TaPt5 in Cmmm (at 2 GPa) was studied in r2SCAN meta-GGA, where its first-shell Ta bond distance (max.) equals 2.801 Å and its volume change equals -0.732 %.